DFT results

Compound & System & Theory & Remark & Result \\
\hline
SiN(C(CH3)(NCH3))(CH3) adsorbed on Ni-terminated δ-Ni2Si(100) (axes b < a < c) & - & r2SCAN+rVV10//rev-vdW-DF2 & the same calculation in rev-vdW-DF2 missed its lab check; the surface itself rearranges & formation energy w.r.t. CH$_4$(g) + NH$_3$(g) + SiH$_4$(g) + H$_2$(g) 2.56 eV \\
hydroxylated m-ZrO$_2$(001) with 7.5 bridging OH groups per nm² & reaction O-H* + AlMe2(OiPr) → O-AlMe(OiPr)* + CH4 (first ligand exchange), 1.07 nm² slab cell & r2SCAN+rVV10 & - & product-state bond length of the newly formed Al–O bond 1.78 Å \\